Calculated properties

| Compound | Symmetry | System | Functional | Remark | Surface energy [J/m2] |
|---|---|---|---|---|---|
| Ga₂TiHf₂ (100) surface | P4/mbm, No. 127 | 6.9 Å film | r2SCAN | - | 2.27 |
| Al₂BP₂As (100) surface | I4̄m2, No. 119 | 9.1 Å film | r2SCAN+D4+SOC | - | 0.99 |
| MoCa₂N₃ (100) surface | P1̄, No. 2 | 9.8 Å film | r2SCAN+D3(BJ) | - | 1.36 |
| antifluorite Mg2Ge | Fm-3m | (111) surface, 14.7 Å film | r2SCAN+D3(BJ) | doubtful: it includes the strain energy of another functional's geometry | 0.80 |
| AlAg₃Au₄ (110) surface | P4/mmm, No. 123 | 4.2 Å film | HSE06 | doubtful: it includes the strain energy of another functional's geometry | 0.91 |
| NbVO₄ (001) surface | I4₁/a, No. 88 | 7.6 Å film | PBEsol | doubtful: the cells may differ in a second way, such as a distortion that only some of them made, so their differences needn't come from the stated change | 0.67 |
| Ti3Pt5 | P4/mmm | (110) surface, 4.7 Å film | r2SCAN | - | 1.62 |
| In₃Ti (100) surface | I4/mmm, No. 139 | 6.2 Å film | r2SCAN+SOC | - | 1.08 |